Calculated properties

Task: estimate the RPBE//rev-vdW-DF2 result for the reaction cyclo[C(CH(CH3)2)CHCHC(CH3)(O)CHCH]* + O* → cyclo[C(CH(CH3)2)CHCC(CH3)(O)CHCH]* + OH* on Ru(10-15) (remark: not checked against measurements).
Answer: ΔE_rxn (species adsorbed separately) 0.60 eV

Task: estimate the r²SCAN+rVV10 result for rock salt Al0.67Sc0.33N with Si on 6.25% of the cation sites and compensating vacancies on 2.08% of the cation sites (stress-free, one quasi-random Al28Sc16Si3N48 cell) (remark: the same calculation in HSE06 missed its lab check).
Answer: calculated energy gap (counting any defect levels) 1.7 eV

Q: What does r2SCAN meta-GGA give for interstitial Si at the Frank partial of interstitial type in Si (space group Fd-3m) (Burgers vector 1/3⟨111⟩, line along ⟨110⟩, fault plane (111), core structure: 5/7 ring, with every atom fourfold, one defect per 15.4 Å of line) (remark: not checked against measurements)?
A: The (+2/+1) transition level above the bulk valence band maximum for the defect in bulk material is 0.42 eV and the (+1/0) transition level above the bulk valence band maximum for the defect in bulk material is 0.47 eV.

Q: What does rev-vdW-DF2 give for cyclo[CH(SiCl3)CHCHCHCH] adsorbed on Ni/Si-terminated NiSi(010) (axes b < a < c) (remark: this method missed its lab check)?
A: The binding energy to the surface (negative if bound) is -2.29 eV and the ΔE_f [HCl(g)/SiH4(g)/CH4(g)/H2(g) reference] is 1.14 eV.

Q: What does PBE0-D3(BJ) give for gaseous [ZnMeBr]2?
A: The d_Zn-C (central atom-ligand bond) is 1.935 Å, the d_Zn-Br (central atom-ligand bond) is 2.454 Å, the IAO charge on the central Zn is 1.23 e, the atoms-in-molecules (AIM) charge of the central Zn atom is 0.92 e and the distance between the two central atoms is 3.340 Å.

Q: What does r2SCAN meta-GGA give for substitutional Al in diamond (carbon) (net spin 2 μB at charge +1 and 1 μB at charge 0) (remark: less sure for a partly filled level; one charge would lose its carrier to a band; such values missed their lab check)?
A: The relaxation energy in charge state +1, from the equilibrium geometry of charge state 0 is 0.06 eV, the Huang–Rhys factor S for relaxation in charge state +1 from the geometry of charge state 0 is 0.55, the effective phonon energy ħΩ in charge state +1, along the +1/0 configuration coordinate is 105 meV, the relaxation energy in charge state 0, from the equilibrium geometry of charge state +1 is 0.05 eV, the Huang–Rhys factor S for relaxation in charge state 0 from the geometry of charge state +1 is 0.43 and the effective phonon energy ħΩ in charge state 0, along the +1/0 configuration coordinate is 112 meV.

Q: What does harmonic transition-state theory on rev-vdW-DF2 give for *Mo(CO)6 → *Mo(CO)5 + *CO on the Si-terminated (110) facet of Mo3Si (remark: this method missed its lab check on barriers)?
A: The log10 k_fwd (s⁻¹) at 200 °C is 4.9, the log10 k_fwd (s⁻¹) at 300 °C is 6.1, the log10 k_fwd (s⁻¹) at 400 °C is 7.0 and the log10 of the reaction probability per gas-surface collision at 300 °C is -7.4.

Task: estimate the PBEsol (partly with r²SCAN force constants) + T-matrix and Boltzmann transport result for a substitutional As impurity at the O site in alpha-gallia (space group R-3c) (charge -1, no free-carrier scattering, 1e20 defects/cm³, averaged over directions) (remark: the same calculation in r2SCAN missed its lab check on dopants that give free carriers; the defect's scattering is probably a little low).
Answer: 300 K lattice thermal conductivity with phonon MFPs boundary-limited to 20 nm 4.67 W m-1 K-1, 300 K lattice thermal conductivity with phonon MFPs boundary-limited to 100 nm 6.42 W m-1 K-1 and 300 K lattice thermal conductivity with phonon MFPs boundary-limited to 1000 nm 8.82 W m-1 K-1

Q: What does HSE06 on r²SCAN geometries give for the Si PKA in SiC (carborundum) (space group P63mc) (4H polytype, on one of the polytype's inequivalent sites, bonded to 4 C, 192-atom cell at 0 K, kicked about 3° off the line of one of its bonds, towards that neighbour, 3° from pointing at a bonded neighbour, 109° from the c axis, on a line that passes 0.1 Å from the C atom 1.9 Å ahead, one trajectory after a recoil of 22.6 eV) (remark: not checked against measurements)?
A: The trajectory's peak potential energy above that of the defect-free crystal is 18.51 eV.

Task: estimate the r²SCAN+rVV10 result for the ligand transfer O* + NbCl5 → O-NbCl4* + Cl*, which hands Cl to a top Zr atom (originally bonded to 6 O) on bare monoclinic ZrO2(-111) (1.33 nm² cell) (remark: not checked against measurements).
Answer: reactant adsorption energy before reaction (negative means binding) -3.36 eV and ΔE from the separated reactants to the product -3.64 eV

Task: estimate the RPBE//r²SCAN+rVV10 result for the reaction SiH3CH3(g) → SiH2CH3* + H* (dissociative adsorption) at neighbouring atoms of two dimers in one row (bare Ge and bare Ge) on adsorbate-free Ge(001)-(2×1) (2.56 nm² cell) (remark: r2SCAN+rVV10 missed its lab check on barriers).
Answer: activation barrier relative to the adsorbed state 0.69 eV, transition-state energy relative to the separated reactants 0.78 eV, activation energy for the back reaction 1.37 eV and overall reaction barrier, maximum energy rise from any state to a subsequent state 0.78 eV

Task: estimate the PBEsol ΔSCF on r²SCAN+rVV10 geometries result for a surface O atom (bonded to 2 H and Al; donating an H bond to Cl; 0.2 Å below the adsorbate-free surface's top heavy atom) beside reacted SiMe3Cl (split into C3H9Si (on O) and Cl (with no bond to the surface)) on amorphous Al2O3 with 7.2 OH per nm² (coverage 0.90 per nm²) (remark: its lab check passed, but had no case like this; one small patch, and a learned potential made the glass; the surface is metastable, as it has a lower form; other products may be lower).
Answer: O 1s BE (vs. E_vac of the adsorbate-free surface, one-point calibration to experiment) 539.26 eV and ΔE_B(O 1s) relative to the substrate line 3.22 eV

Task: estimate the PBEsol on rescaled r²SCAN geometries result for a single B atom inserted into amorphous Ta2N (in one cell, at the most stable site, with nearby atoms Ta 2.24, Ta 2.25, Ta 2.27, Ta 2.42, Ta 2.43, Ta 2.51, Ta 2.78 Å away, without zero-point energy) (remark: not checked against measurements; a learned potential made the glass).
Answer: solution energy at the most stable site (per atom, from α-rhombohedral B) -1.72 eV

Task: estimate the RPBE + harmonic transition-state theory on rescaled r²SCAN geometries and vibrations result for migration of the S interstitial in CoAl (cobalt monoaluminide) (space group Pm-3m) (remark: not checked against measurements; run without spin, though r2SCAN would give the crystal moments; the small cell strains the interstitial, raising its energy; the small cell strains the saddle, raising its energy; most of the impurity would be trapped at vacancies, so a measured diffusivity would be lower).
Answer: log₁₀[D(100 °C)/(m² s⁻¹)] -14.1, log₁₀[D(400 °C)/(m² s⁻¹)] -10.9, log₁₀[D(800 °C)/(m² s⁻¹)] -9.4, diffusion E_a (local Arrhenius slope, 400 °C) 0.54 eV and log10 of the diffusion pre-exponential factor D_0 (m²/s) at 400 °C -6.9

Q: What does r2SCAN meta-GGA give for an H atom (of a hydroxyl; nearest O at 0.989 and 1.92 Å; its O has Ga at 1.95 Å (which has 4 O), In at 2.40 Å (6 O), In at 2.58 Å (6 O)) at interstitial H (charge -1; as a hydroxyl; nearest metals Ga at 2.4 Å, In at 2.8 Å, In at 3.0 Å, In at 3.1 Å and In at 3.1 Å) in a-InGaZnO (In:Ga:Zn = 10:1:1) (remark: such values missed their lab check, which had only other elements; a learned potential made the glass; metals trap two of the electrons, and in HSE06 such forms are almost never as stable as charge +1; includes a lasting rearrangement of the glass)?
A: The ²H C_Q is 0.229 MHz and the EFG asymmetry parameter η is 0.10.

Q: What does LAK on r²SCAN geometries give for an O atom (bonded to 2 In and 1 Ga; 3.90 Å from the defect) at an O vacancy holding two H (charge +2; as one H on metal and a hydroxyl; the missing O was bonded to 1 In, 1 Ga and 1 Zn; nearest metals Ga at 1.8 Å, In at 2.1 Å, Zn at 2.6 Å, Ga at 3.1 Å and Zn at 3.8 Å) in reduced-density amorphous InGaZnO4 (ρ = 4.75 g cm⁻³) (remark: such values missed their lab check; a learned potential made the glass)?
A: The oxygen-17 quadrupolar coupling C_Q is 5.49 MHz.

Task: estimate the scalar-relativistic r²SCAN result for the ruthenium–platinum neutral-atom pair in isolation (lowest electronic state found, positive if the Pt end is positive).
Answer: dipole moment at R = 0.4 Å -4.62 D, dipole moment at R = 0.45 Å -0.26 D, dipole moment at R = 0.5 Å -2.72 D, dipole moment at R = 0.6 Å 1.41 D, dipole moment at R = 0.7 Å -2.31 D and dipole moment at R = 0.8 Å -2.72 D

Q: What does HSE06 hybrid DFT give for N on As's site in In3AlAs4 (space group P-43m) (an ordered alloy, with the pure elements as reservoirs) (remark: not checked against measurements)?
A: The formation energy for E_F in the middle of the band gap is 1.41 eV, the defect charge state q (E_F at midgap) is 0.00 e and the defect formation energy at the valence band maximum (q = 0) is 1.41 eV.

Task: estimate the PBEsol ΔSCF on r²SCAN+rVV10 geometries result for a C atom (bonded to 3 H and Al) of intact adsorbed AlMe2Cl on clean m-HfO2(-111) (coverage 0.76 per nm²) (remark: not checked against measurements).
Answer: ΔE_B(C 1s) relative to gaseous Me2AlCl (reference C bound to 3 H and Al) -1.43 eV

Q: What does RPBE//r²SCAN+rVV10 give for the reaction SiH4(g) + H* → SiH3* + H2(g) (exchange with a surface group; the molecule's Si atom gives one of its own H atoms to the leaving group, and takes the surface's) at a surface Si atom on H-covered Si0.5Ge0.5(001)-2×1, coherently strained to Si (−2.0% in-plane strain) (2.36 nm² cell) (remark: not checked against measurements; one random arrangement of the alloy)?
A: The reactant adsorption energy (negative if bound) is 0.17 eV, the reaction energy ΔE, separated reactants → separated products is 0.01 eV, the reaction energy from separated reactants to adsorbed products, before desorption is 0.07 eV and the desorption energy E_des (gaseous product) is -0.06 eV.

Task: estimate the scalar-relativistic ωB97M-V result for an isolated pair of neutral Cu and Tc atoms (lowest electronic state found, relative to the separate atoms) (remark: not checked against measurements).
Answer: interatomic potential at 1.3 Å 29.31 eV, interatomic potential at 1.4 Å 18.72 eV, interatomic potential at 1.5 Å 11.83 eV, interatomic potential at 1.6 Å 7.126 eV, interatomic potential at 1.8 Å 1.898 eV and interatomic potential at 2 Å -0.320 eV

Q: What does PBEsol + Landauer transport give for silicon replacing aluminum at a Σ5 (310)[001] symmetrical tilt boundary in CsCl-structured NiAl (3.86 solute atoms per nm²) (remark: the same calculation in r2SCAN missed its lab check on pure metals' clean boundaries; may not be converged)?
A: The segregation-induced change in GB specific resistance is 0.203 fΩ m², the resistance-area product is 0.759 fΩ m², the electron reflection coefficient R (mean) is 43.3 % and the Landauer conductance divided by cross-sectional area is 0.5704 ×10¹⁵ S/m².

Task: estimate the optB88-vdW//rev-vdW-DF2 result for the reaction Ru(acac)2(CO)2* + H* → Ru(acac)(CO)2* + Hacac* on Al-terminated RuAl(100) (Hacac: acetylacetone (enol), acac: acetylacetonate) (remark: the same calculation in rev-vdW-DF2 missed its lab check; the barrier may be too low, as DFT didn't follow the whole path; the barrier may be far too high, as the path may not begin at the reactant's lowest pose; only an estimate, as no saddle converged).
Answer: activation energy E_a (reference: reactants adsorbed separately) 1.30 eV

Task: estimate the B3LYP-D4/C-PCM result for the fifth transition state in the aqueous cleavage of the Si-N bond of Si(NH2)2F-NHSiH3 (a cluster model of silicon nitride) by H3PO4 (6 further explicit waters, etchant at 1 mol/L, associative path; at this point: H transfer).
Answer: silicon–nitrogen separation along the bond to the leaving group 1.945 Å and abs(ν_imag) 546 cm-1